First-principles data

According to r2SCAN+rVV10, trigonal Ag2F(10-10)/cubic Pd(100) has an interface separation energy of 1.82 J/m2, a shortest interfacial contact distance of 2.26 Å and a contact potential difference Φ(film) − Φ(substrate) of -0.15 eV.